Relaxed structures from a DFT study of these cases:
- an O vacancy with added H near the interface of monoclinic HfO2(001) on amorphous SiO2
- an O vacancy near the interface of monoclinic HfO2(001) on amorphous SiO2

They can include metastable forms and reference structures, such as a clean host or a free molecule. Learned potentials proposed many of the starting structures, and made any amorphous part.

A periodic cell (HHf50O177Si39, charge -1), relaxed in r2SCAN:
267
Lattice="11.4649 0 0 0.1224 11.5557 0 0 0 26.6217" pbc="T T T"
O 10.512 1.823 0.117
O 0.551 4.073 0.067
O 2.879 8.637 0.105
O 7.939 8.8 0.097
O 3.462 11.316 0.088
O 1.16 6.738 0.206
O 6.182 4.16 0.304
O 2.799 2.289 0.515
O 9.662 5.303 0.511
O 0.592 9.315 0.531
O 7.468 0.226 0.628
Hf 5.694 11.387 0.678
O 5.426 7.001 0.795
Hf 3.512 6.77 1.005
Hf 9.993 9.014 0.983
Hf 0.796 2.228 1.239
Hf 7.783 4.485 1.249
Hf 9.134 0.782 1.415
Hf 4.748 3.186 1.389
Hf 0.136 5.582 1.595
Hf 2.415 10.097 1.566
Hf 6.813 7.981 1.678
O 1.2 0.31 1.779
O 8.322 2.678 1.804
O 3.614 4.873 1.758
O 5.849 9.723 1.885
O 10.624 7.348 1.995
O 5.482 1.437 2.358
O 10.141 10.685 2.403
O 7.753 6.165 2.455
O 0.919 3.771 2.556
O 3.292 8.357 2.583
O 10.822 1.745 2.746
O 8.61 8.674 2.715
O 6.305 4.015 2.822
O 1.704 6.279 2.805
O 3.862 10.966 2.79
O 3.565 2.851 3.248
O 10.336 5.118 3.239
O 8.155 0.561 3.293
O 1.266 9.744 3.302
O 5.907 7.588 3.513
Hf 0.215 0.004 3.672
Hf 7.143 2.29 3.698
Hf 2.623 4.61 3.711
Hf 9.486 6.976 3.714
Hf 4.84 9.351 3.766
Hf 3.975 1.049 4.047
Hf 8.667 10.298 4.108
Hf 10.857 3.348 4.173
Hf 6.317 5.684 4.18
Hf 1.774 7.93 4.155
O 1.937 0.801 4.406
O 8.851 3.046 4.499
O 4.318 5.405 4.463
O 11.223 7.585 4.543
O 6.651 10.05 4.45
O 5.869 1.314 5.04
O 1.315 3.629 5.112
O 8.221 5.928 5.108
O 10.553 10.546 5.052
O 3.65 8.251 5.168
O 11.147 1.464 5.341
O 6.594 3.779 5.387
O 2.054 6.071 5.409
O 8.935 8.388 5.357
O 4.369 10.72 5.364
O 3.598 2.016 5.935
O 8.282 11.283 5.938
O 10.496 4.349 5.982
O 1.368 8.921 5.981
O 5.949 6.57 6.06
Hf 1.588 1.732 6.305
Hf 6.277 10.962 6.315
Hf 8.467 4.055 6.363
Hf 3.917 6.358 6.387
Hf 10.832 8.615 6.351
Hf 9.901 0.416 6.729
Hf 5.322 2.747 6.739
Hf 0.772 5.051 6.806
Hf 7.685 7.35 6.793
Hf 3.111 9.653 6.777
O 2.101 11.423 7.022
O 8.948 2.229 7.122
O 4.338 4.519 7.117
O 6.685 9.118 7.088
O 11.255 6.817 7.176
O 10.886 10.269 7.649
O 6.211 1.039 7.665
O 1.658 3.333 7.727
O 8.558 5.657 7.751
O 3.999 7.944 7.769
O 4.773 10.526 7.946
O 0.087 1.296 7.954
O 7.006 3.626 8
O 2.427 5.918 8.033
O 9.33 8.209 8.005
O 8.835 0.092 8.53
O 4.316 2.447 8.579
O 2.086 9.353 8.617
O 11.189 4.714 8.664
O 6.668 7.052 8.691
Hf 7.906 1.884 8.922
Hf 1.08 11.128 8.895
Hf 3.325 4.213 8.984
Hf 10.189 6.509 9.05
Hf 5.643 8.812 8.962
Hf 4.692 0.593 9.315
Hf 0.173 2.881 9.407
Hf 9.371 9.829 9.368
Hf 7.063 5.221 9.477
Hf 2.44 7.531 9.481
O 2.692 0.346 9.621
O 7.368 9.575 9.705
O 5.055 4.92 9.839
O 0.462 7.225 9.794
O 9.635 2.461 9.858
O 11.259 10.126 10.202
O 6.586 0.852 10.264
O 2.062 3.182 10.336
O 8.973 5.341 10.352
O 4.401 7.752 10.404
O 0.468 0.98 10.55
O 7.323 3.295 10.545
O 5.1 10.205 10.539
O 2.771 5.627 10.627
O 9.631 7.92 10.685
O 4.327 1.565 11.137
O 8.954 10.963 11.137
O 11.289 3.715 11.332
O 2.078 8.512 11.326
O 6.694 6.085 11.491
Hf 2.314 1.169 11.572
Hf 9.247 3.653 11.608
Hf 7.023 10.495 11.595
Hf 4.635 5.968 11.677
Hf 11.465 8.213 11.711
Hf 6.13 2.229 11.811
Hf 10.745 11.543 11.835
Hf 1.598 4.554 12.034
Hf 3.864 9.307 11.963
O 2.923 11.001 12.204
O 0.591 6.275 12.412
Hf 8.335 7.056 12.438
O 7.479 8.8 12.363
O 4.99 3.87 12.479
O 11.001 9.859 12.692
O 9.637 1.651 12.803
O 7.192 0.707 12.884
O 2.546 2.829 12.938
O 9.582 5.067 12.974
O 4.309 7.606 13.045
O 7.661 3.125 13.07
O 5.407 10.537 13.081
O 0.677 0.718 13.176
O 3.164 5.448 13.192
O 10.257 7.381 13.304
Si 4.01 3.13 13.574
Si 10.915 5.812 13.633
O 4.814 1.636 13.673
Si 8.256 1.723 13.65
H 0.402 4.453 13.664
O 1.553 9.936 14.224
Si 5.023 0.062 14.254
O 7.831 6.864 14.334
Si 3.622 6.662 14.44
Si 0.762 11.348 14.494
O 2.117 7.451 14.689
O 3.858 11.128 15.05
O 10.697 11.06 15.033
O 4.004 3.672 15.054
O 8.201 1.645 15.271
O 10.911 5.628 15.295
O 6.148 0.162 15.403
Si 1.547 8.777 15.363
O 8.891 9.062 15.482
Si 8.191 7.592 15.709
O 1.436 0.392 15.8
O 11.47 8.656 15.83
Si 10.279 9.751 15.923
Si 6.906 1.31 16.236
Si 2.837 11.05 16.285
O 6 2.641 16.447
Si 4.641 3.527 16.52
O 6.829 7.782 16.531
O 2.428 9.494 16.56
O 9.105 6.732 16.749
Si 10.467 5.886 16.834
O 4.927 5 17.075
O 3.472 2.813 17.369
O 10.159 10.252 17.45
O 3.366 0.161 17.601
O 0.165 6.729 17.587
O 7.253 0.726 17.704
O 4.571 7.694 17.653
Si 6.069 8.308 17.818
O 10.227 4.631 17.92
O 6.287 9.9 17.859
O 2.595 5.961 18.008
Si 4.186 6.141 17.957
Si 3.056 1.587 18.311
O 1.488 1.639 18.654
Si 1.229 6.395 18.74
Si 7.038 11.042 18.72
Si 10.054 10.518 19.023
O 6.594 7.758 19.268
O 10.716 0.324 19.397
O 4.767 5.834 19.441
O 8.464 10.609 19.383
Si 10.724 4.367 19.477
O 3.986 1.71 19.615
O 0.651 5.184 19.648
O 1.438 7.693 19.669
Si 0.348 1.44 19.783
O 10.993 2.822 19.853
O 10.787 9.325 19.855
O 5.963 11.374 19.884
Si 6.051 6.506 20.129
O 7.252 5.448 20.275
O 1.819 10.142 20.436
Si 0.764 8.902 20.476
Si 4.809 0.793 20.649
O 9.701 4.861 20.651
O 1.129 1.012 21.168
Si 8.297 5.002 21.42
O 3.651 0.031 21.531
O 5.8 1.745 21.482
O 5.516 6.89 21.618
Si 2.17 11.267 21.561
O 5.219 4.221 22.007
O 0.566 8.489 22.04
O 7.751 3.582 22.058
Si 6.248 3.014 22.345
Si 5.06 5.713 22.632
O 8.314 6.155 22.598
O 1.701 10.636 23.006
O 3.57 5.849 23.174
Si 0.752 9.344 23.4
O 6.088 2.472 23.878
O 6.063 5.784 23.898
Si 7.453 6.579 23.933
O 10.771 9.806 23.936
O 7.16 8.144 24.213
O 10.134 0.692 24.338
O 11.22 2.983 24.434
O 1.756 4.592 24.374
O 8.281 10.402 24.5
O 3.558 1.431 24.59
Si 3.241 5.15 24.606
O 1.347 8.433 24.598
O 10.793 5.524 24.76
Si 9.81 10.754 24.803
Si 4.849 2.419 24.899
O 4.195 3.884 24.962
Si 0.364 4.34 25.078
Si 11.1 1.601 25.215
O 8.226 6.011 25.238
Si 7.283 9.379 25.279
O 1.144 1.065 25.658
O 5.951 10.165 25.709
O 3.429 6.192 25.763
Si 9.738 6.223 25.762
Si 2.777 1.089 25.976
O 10.169 7.74 25.992
Si 1.378 8.224 26.2
O 5.257 1.816 26.367
O 9.98 10.752 26.42

A periodic cell (HHf50O177Si39, charge +2, net moment 1 μB), relaxed in r2SCAN:
267
Lattice="11.4649 0 0 0.1224 11.5557 0 0 0 26.6217" pbc="T T T"
O 0.534 4.084 0.021
O 10.464 1.861 0.08
O 2.871 8.641 0.072
O 7.925 8.857 0.102
O 3.415 11.311 0.068
O 1.177 6.725 0.194
O 6.09 4.151 0.261
O 2.751 2.285 0.48
O 9.652 5.279 0.549
O 0.571 9.307 0.489
O 7.426 0.266 0.6
Hf 5.658 11.404 0.632
O 5.464 7.001 0.723
Hf 3.55 6.777 0.886
Hf 9.977 9.024 0.95
Hf 0.756 2.238 1.188
Hf 7.708 4.511 1.179
Hf 4.677 3.187 1.34
Hf 9.1 0.802 1.37
Hf 2.382 10.099 1.524
Hf 0.119 5.583 1.557
Hf 6.804 8.006 1.65
O 3.567 4.906 1.721
O 1.158 0.314 1.755
O 8.268 2.709 1.775
O 5.814 9.736 1.862
O 10.615 7.363 1.982
O 5.442 1.459 2.342
O 7.727 6.174 2.429
O 10.103 10.703 2.388
O 0.887 3.775 2.519
O 3.263 8.355 2.55
O 10.785 1.756 2.719
O 8.591 8.684 2.699
O 6.262 4.044 2.783
O 1.635 6.279 2.825
O 3.819 10.972 2.768
O 3.508 2.858 3.203
O 10.317 5.13 3.232
O 8.112 0.574 3.263
O 1.22 9.743 3.26
O 5.869 7.594 3.475
Hf 0.182 0.005 3.62
Hf 7.108 2.308 3.632
Hf 2.597 4.628 3.658
Hf 9.472 6.978 3.669
Hf 4.805 9.356 3.716
Hf 3.944 1.062 3.99
Hf 10.831 3.361 4.114
Hf 6.293 5.699 4.123
Hf 1.745 7.94 4.098
Hf 8.638 10.316 4.062
O 1.904 0.803 4.386
O 4.293 5.412 4.445
O 6.624 10.051 4.438
O 8.825 3.042 4.482
O 11.195 7.587 4.542
O 5.837 1.321 5.016
O 10.516 10.554 5.036
O 1.279 3.643 5.079
O 8.189 5.936 5.086
O 3.617 8.256 5.144
O 11.115 1.475 5.331
O 8.906 8.4 5.338
O 4.336 10.73 5.339
O 6.564 3.788 5.353
O 2.034 6.082 5.401
O 3.564 2.05 5.882
O 10.468 4.384 5.945
O 1.337 8.975 5.928
O 8.253 11.311 5.925
O 5.927 6.603 6.028
Hf 1.566 1.745 6.244
Hf 8.451 4.064 6.293
Hf 3.904 6.374 6.33
Hf 10.811 8.655 6.289
Hf 6.249 10.979 6.264
Hf 9.865 0.446 6.683
Hf 5.296 2.741 6.665
Hf 0.752 5.057 6.73
Hf 7.667 7.364 6.734
Hf 3.076 9.672 6.715
O 2.076 11.453 7.025
O 8.939 2.262 7.139
O 4.327 4.53 7.097
O 6.682 9.142 7.09
O 11.286 6.858 7.181
O 10.845 10.31 7.636
O 6.19 1.062 7.653
O 1.621 3.36 7.692
O 8.538 5.664 7.731
O 3.968 7.971 7.748
O 4.746 10.538 7.927
O 0.051 1.332 7.965
O 6.966 3.633 7.968
O 2.416 5.928 8.021
O 9.325 8.227 7.977
O 4.237 2.426 8.508
O 1.997 9.333 8.546
O 8.815 0.135 8.551
O 11.123 4.706 8.612
O 6.627 7.043 8.656
Hf 7.878 1.911 8.902
Hf 3.284 4.191 8.883
Hf 10.214 6.521 8.944
Hf 5.634 8.819 8.907
Hf 1.043 11.14 8.854
Hf 4.677 0.606 9.263
Hf 9.365 9.865 9.312
Hf 0.085 2.892 9.356
Hf 7.029 5.198 9.355
Hf 2.459 7.561 9.39
O 2.657 0.301 9.636
O 7.379 9.507 9.737
O 5.019 4.895 9.813
O 9.578 2.585 9.909
O 0.494 7.082 9.881
O 11.245 10.126 10.198
O 6.559 0.853 10.251
O 1.952 3.209 10.298
O 8.902 5.478 10.367
O 4.372 7.732 10.376
O 5.108 10.207 10.512
O 0.394 1.013 10.576
O 7.271 3.348 10.55
O 2.77 5.596 10.626
O 9.677 7.955 10.607
O 4.271 1.629 11.061
O 2.057 8.672 11.194
O 8.945 10.913 11.162
O 11.211 4.006 11.401
O 6.605 6.152 11.401
Hf 2.281 1.157 11.514
Hf 4.654 5.89 11.591
Hf 7.032 10.419 11.603
Hf 9.155 3.733 11.661
Hf 0.111 8.165 11.676
Hf 6.089 2.2 11.781
Hf 1.592 4.554 11.888
Hf 8.385 7.037 11.914
Hf 3.847 9.383 11.902
Hf 10.735 11.463 11.862
O 2.953 11.041 12.25
O 7.463 8.691 12.414
O 4.944 3.859 12.497
O 1.227 6.635 12.726
O 10.976 9.704 12.688
O 9.631 1.595 12.825
O 2.451 2.858 12.838
O 7.152 0.671 12.859
O 10.191 6.848 13.048
O 3.879 7.561 12.971
O 7.626 3.084 13.051
O 5.406 10.466 13.08
O 0.696 0.575 13.166
O 3.114 5.251 13.312
Si 3.924 3.082 13.543
O 4.729 1.576 13.571
Si 8.224 1.669 13.629
Si 2.601 6.763 13.629
O 9.92 4.322 13.725
Si 5 0.033 14.225
H 10.222 3.643 14.346
Si 9.9 5.872 14.334
O 1.591 9.74 14.284
Si 0.829 11.209 14.485
O 8.467 6.483 14.83
O 10.756 10.943 14.996
O 3.864 11.052 15.037
O 3.803 3.42 15.075
O 2.265 7.324 15.104
O 8.182 1.647 15.252
O 6.114 0.21 15.367
Si 1.624 8.741 15.583
O 8.999 8.993 15.634
O 10.784 5.6 15.676
O 1.466 0.322 15.77
O 11.539 8.612 16.015
Si 10.37 9.757 16.041
Si 8.415 7.548 16.091
Si 6.873 1.342 16.228
Si 2.906 11.087 16.326
O 5.981 2.698 16.394
Si 4.582 3.533 16.482
O 6.908 7.64 16.568
O 4.756 5.123 16.698
O 2.502 9.541 16.693
Si 10.583 5.934 17.294
O 9.322 6.95 17.298
O 10.28 10.421 17.485
O 3.468 0.292 17.554
O 3.552 2.942 17.559
O 7.225 0.744 17.683
O 4.675 7.653 17.711
O 0.492 6.612 17.753
O 6.446 9.85 17.813
Si 6.174 8.27 17.87
Si 4.383 6.066 17.968
O 10.3 4.717 18.349
Si 3.144 1.64 18.414
O 2.864 5.868 18.411
Si 7.108 11.037 18.711
O 1.575 1.63 18.754
Si 1.469 6.358 19.018
O 5.362 5.533 19.13
Si 10.157 10.588 19.084
O 6.761 7.743 19.29
O 8.552 10.666 19.37
O 10.813 0.363 19.55
O 4.082 1.667 19.705
O 1.609 7.743 19.798
O 10.906 9.336 19.8
Si 0.485 1.442 19.944
Si 10.902 4.392 19.868
O 6.005 11.291 19.86
O 0.829 5.215 19.96
O 11.166 2.832 20.089
Si 6.329 6.399 20.084
O 7.611 5.505 20.407
Si 0.854 8.957 20.521
O 1.91 10.192 20.499
Si 4.933 0.734 20.707
O 9.951 4.836 21.097
O 1.297 1.028 21.301
O 5.499 6.741 21.438
O 6.001 1.661 21.477
O 3.92 11.545 21.626
Si 8.463 4.997 21.68
Si 2.309 11.258 21.669
O 5.285 4.128 21.93
O 0.552 8.554 22.058
O 7.824 3.58 22.213
Si 6.323 2.959 22.366
Si 5.063 5.622 22.524
O 8.377 6.154 22.832
O 3.562 5.764 23.037
O 1.806 10.607 23.088
Si 0.782 9.361 23.434
O 6.009 5.756 23.834
O 6.045 2.438 23.885
O 10.824 9.86 23.989
Si 7.375 6.552 24.06
O 10.064 0.725 24.319
O 1.67 4.736 24.319
O 7.077 8.116 24.286
O 11.24 2.985 24.379
Si 3.203 5.163 24.506
O 8.282 10.364 24.465
O 3.499 1.4 24.553
O 1.335 8.37 24.582
O 10.649 5.478 24.752
Si 9.791 10.778 24.795
Si 4.776 2.404 24.862
O 4.092 3.857 24.895
Si 0.312 4.365 25.034
Si 11.059 1.621 25.177
Si 7.26 9.396 25.275
O 8.077 5.989 25.427
O 1.087 1.055 25.649
O 3.464 6.218 25.65
O 5.93 10.196 25.683
Si 9.656 6.193 25.798
Si 2.723 1.075 25.942
O 10.106 7.709 25.997
Si 1.371 8.208 26.178
O 5.179 1.81 26.34
O 9.945 10.786 26.418

A periodic cell (HHf50O177Si39, net moment 1 μB), relaxed in r2SCAN:
267
Lattice="11.4649 0 0 0.1224 11.5557 0 0 0 26.6217" pbc="T T T"
O 10.508 1.829 0.116
O 0.552 4.076 0.063
O 2.881 8.64 0.104
O 7.939 8.805 0.097
O 3.459 11.318 0.089
O 1.166 6.74 0.208
O 6.175 4.161 0.304
O 2.799 2.292 0.515
O 9.66 5.303 0.513
O 0.592 9.316 0.529
O 7.465 0.229 0.629
Hf 5.692 11.386 0.67
O 5.433 7.002 0.787
Hf 3.52 6.772 0.988
Hf 9.994 9.015 0.978
Hf 0.795 2.23 1.231
Hf 7.779 4.487 1.244
Hf 9.133 0.782 1.409
Hf 4.742 3.187 1.384
Hf 0.136 5.583 1.589
Hf 2.412 10.098 1.562
Hf 6.814 7.984 1.674
O 1.197 0.31 1.781
O 8.315 2.679 1.806
O 3.611 4.879 1.76
O 5.845 9.723 1.887
O 10.625 7.35 1.998
O 5.479 1.441 2.362
O 10.139 10.686 2.406
O 7.752 6.166 2.455
O 0.916 3.772 2.553
O 3.289 8.355 2.585
O 10.82 1.746 2.744
O 8.609 8.675 2.716
O 6.302 4.019 2.822
O 1.693 6.279 2.816
O 3.857 10.964 2.793
O 3.557 2.85 3.246
O 10.332 5.117 3.237
O 8.151 0.559 3.294
O 1.262 9.741 3.303
O 5.902 7.585 3.511
Hf 0.211 0 3.664
Hf 7.138 2.288 3.688
Hf 2.621 4.61 3.704
Hf 9.485 6.973 3.707
Hf 4.835 9.347 3.761
Hf 3.973 1.049 4.038
Hf 8.664 10.297 4.102
Hf 10.855 3.348 4.161
Hf 6.313 5.684 4.172
Hf 1.771 7.929 4.15
O 1.935 0.796 4.409
O 8.848 3.044 4.499
O 4.315 5.402 4.471
O 11.221 7.581 4.55
O 6.648 10.046 4.454
O 5.865 1.31 5.042
O 1.309 3.627 5.111
O 8.215 5.925 5.108
O 10.548 10.542 5.056
O 3.648 8.246 5.177
O 11.142 1.461 5.34
O 6.589 3.776 5.385
O 2.053 6.07 5.418
O 8.931 8.385 5.361
O 4.364 10.715 5.369
O 3.594 2.018 5.932
O 8.278 11.281 5.942
O 10.493 4.354 5.978
O 1.367 8.923 5.987
O 5.947 6.571 6.063
Hf 1.586 1.727 6.292
Hf 8.467 4.052 6.346
Hf 10.832 8.616 6.344
Hf 6.273 10.961 6.307
Hf 3.917 6.357 6.386
Hf 9.898 0.413 6.718
Hf 5.317 2.744 6.726
Hf 0.767 5.053 6.793
Hf 7.684 7.349 6.782
Hf 3.11 9.648 6.776
O 2.101 11.419 7.032
O 8.949 2.228 7.124
O 4.336 4.518 7.126
O 6.681 9.115 7.094
O 11.259 6.822 7.189
O 6.206 1.041 7.667
O 1.653 3.336 7.724
O 10.883 10.269 7.655
O 8.554 5.656 7.752
O 3.997 7.941 7.787
O 0.084 1.295 7.951
O 7.005 3.625 7.994
O 2.424 5.918 8.048
O 9.329 8.207 8.011
O 4.772 10.525 7.95
O 8.835 0.09 8.536
O 4.304 2.442 8.575
O 2.082 9.342 8.633
O 11.178 4.711 8.659
O 6.662 7.046 8.696
Hf 7.903 1.876 8.91
Hf 1.073 11.121 8.889
Hf 3.306 4.2 8.97
Hf 10.195 6.511 9.043
Hf 5.647 8.809 8.955
Hf 4.688 0.594 9.305
Hf 0.158 2.875 9.381
Hf 7.082 5.209 9.438
Hf 9.372 9.827 9.363
Hf 2.442 7.525 9.489
O 2.687 0.336 9.631
O 7.366 9.582 9.705
O 5.057 4.907 9.843
O 0.471 7.203 9.824
O 9.626 2.462 9.864
O 11.259 10.117 10.211
O 6.578 0.848 10.267
O 2.04 3.164 10.326
O 8.963 5.344 10.347
O 4.412 7.73 10.439
O 0.454 0.981 10.546
O 7.313 3.295 10.538
O 5.089 10.202 10.538
O 2.772 5.596 10.644
O 9.633 7.918 10.691
O 4.318 1.576 11.136
O 8.956 10.954 11.148
O 11.277 3.742 11.315
O 2.095 8.501 11.359
O 6.692 6.077 11.489
Hf 2.304 1.178 11.551
Hf 9.228 3.657 11.598
Hf 4.675 5.937 11.613
Hf 7.027 10.496 11.589
Hf 11.464 8.216 11.718
Hf 6.127 2.23 11.8
Hf 10.743 11.543 11.836
Hf 1.551 4.532 12.013
Hf 3.867 9.35 11.964
O 2.929 11.015 12.218
Hf 8.341 7.059 12.423
O 7.458 8.789 12.351
O 4.963 3.864 12.498
O 0.633 6.296 12.483
O 11.03 9.865 12.706
O 9.635 1.656 12.807
O 7.183 0.721 12.885
O 2.526 2.854 12.921
O 9.58 5.07 12.966
O 7.652 3.135 13.058
O 4.327 7.665 13.137
O 5.419 10.532 13.083
O 0.693 0.699 13.163
O 3.155 5.509 13.211
O 10.249 7.381 13.298
Si 3.994 3.083 13.574
Si 10.904 5.81 13.641
O 4.772 1.604 13.682
Si 8.25 1.737 13.65
H 0.378 4.427 13.65
Si 5.028 0.04 14.269
Si 3.523 6.732 14.253
O 7.823 6.863 14.321
O 1.582 9.89 14.256
Si 0.79 11.327 14.479
O 2.216 7.445 14.925
O 3.948 3.67 15.038
O 10.736 11.048 15.046
O 3.894 11.037 15.072
O 8.19 1.68 15.272
O 10.924 5.632 15.297
O 6.148 0.197 15.409
Si 1.559 8.815 15.471
O 8.907 9.055 15.458
O 1.486 0.422 15.747
Si 8.194 7.592 15.693
O 11.477 8.646 15.863
Si 10.281 9.749 15.932
Si 6.894 1.357 16.24
Si 2.865 11.099 16.304
O 5.982 2.697 16.423
Si 4.621 3.58 16.499
O 6.825 7.795 16.505
O 9.103 6.729 16.735
O 2.401 9.569 16.656
Si 10.466 5.884 16.841
O 4.862 5.114 16.919
O 3.487 2.917 17.426
O 10.132 10.247 17.452
O 3.417 0.265 17.571
O 0.168 6.727 17.586
O 4.574 7.721 17.623
O 7.225 0.776 17.71
Si 6.082 8.329 17.805
O 6.312 9.918 17.842
O 10.224 4.637 17.928
O 2.604 6.004 18.021
Si 4.192 6.172 17.954
Si 3.075 1.659 18.334
O 1.504 1.667 18.654
Si 7.032 11.075 18.718
Si 1.224 6.407 18.751
Si 10.049 10.537 19.025
O 6.596 7.761 19.247
O 10.737 0.334 19.366
O 4.838 5.783 19.376
O 8.46 10.657 19.382
Si 10.73 4.371 19.485
O 3.995 1.752 19.642
O 0.665 5.18 19.643
O 1.419 7.707 19.673
Si 0.358 1.45 19.779
O 10.993 2.825 19.85
O 10.775 9.345 19.861
O 5.938 11.381 19.867
Si 6.082 6.497 20.11
O 7.293 5.46 20.272
O 1.814 10.151 20.437
Si 0.751 8.919 20.484
Si 4.811 0.806 20.661
O 9.726 4.869 20.669
O 1.131 1.021 21.164
Si 8.319 5.008 21.434
O 3.649 0.043 21.532
O 5.827 1.734 21.489
O 5.496 6.875 21.577
Si 2.168 11.275 21.565
O 5.231 4.215 21.989
O 0.555 8.501 22.044
O 7.764 3.589 22.063
Si 6.262 3.014 22.347
Si 5.059 5.706 22.611
O 8.325 6.165 22.605
O 1.698 10.645 23.009
O 3.571 5.838 23.156
Si 0.75 9.352 23.405
O 6.092 2.479 23.881
O 6.063 5.793 23.875
Si 7.453 6.584 23.934
O 10.772 9.81 23.949
O 7.16 8.147 24.213
O 10.13 0.698 24.338
O 11.222 2.987 24.429
O 1.753 4.603 24.369
O 8.279 10.408 24.502
O 3.559 1.432 24.588
Si 3.243 5.152 24.595
O 1.35 8.435 24.597
O 10.787 5.525 24.759
Si 9.807 10.761 24.807
Si 4.849 2.422 24.897
O 4.193 3.885 24.959
Si 0.362 4.344 25.073
Si 11.098 1.607 25.212
O 8.217 6.012 25.244
Si 7.283 9.382 25.278
O 1.142 1.072 25.662
O 3.435 6.198 25.749
O 5.948 10.164 25.709
Si 9.733 6.222 25.762
Si 2.777 1.092 25.973
O 10.167 7.738 25.996
Si 1.38 8.226 26.197
O 5.255 1.817 26.366
O 9.976 10.76 26.425
